Simulation summary

formula, case, functional, remark, result
"alpha-cristobalite SiO2 (101) surface, single silanol coverage 4.9 /nm²", "reaction O-WF5* + SiH4 → O-WHF4* + SiH3F (ligand swap with a co-reactant; following O-H* + WF6 → O-WF5* + HF; the grafted W is bonded to one O of the surface), 1.63 nm² simulation cell", transition-state theory on ωB97M-V//r2SCAN+rVV10, not checked against measurements, "base-10 logarithm of the per-site rate (s⁻¹, per free site) of barrier crossing from the gas at 1 Torr and 100 °C -10.2; base-10 logarithm of the per-site rate (s⁻¹, per free site) of barrier crossing from the gas at 1 Torr and 200 °C -7.7; base-10 logarithm of the per-site rate (s⁻¹, per free site) of barrier crossing from the gas at 1 Torr and 300 °C -6.1; base-10 logarithm of the per-site rate (s⁻¹, per free site) of barrier crossing from the gas at 1 Torr and 400 °C -4.9; log10 k_ads→TS (k in s⁻¹) at 100 °C -4.4; log10 k_ads→TS (k in s⁻¹) at 200 °C -1.3"
amorphous InGaZnO4 cooled from the melt at 3 K/ps, "O atom (bonded to 1 In, 1 Ga and 1 Zn; 3.31 Å from the defect) at an O vacancy (charge 0; the missing O was bonded to 2 In, 1 Ga and 1 Zn; nearest metals Zn at 1.5 Å, In at 1.9 Å, Ga at 2.1 Å, In at 3.0 Å and Ga at 3.6 Å)", r2SCAN meta-GGA, not checked against measurements; a learned potential made the glass; includes a lasting rearrangement of the glass; with the core hole its sign may differ, "initial-state contribution to the O 1s binding energy shift from the average over O atoms in the defect-free film -0.33 eV; O 1s binding energy shift without final-state effects, relative to the same atom in the absence of the defect -0.09 eV"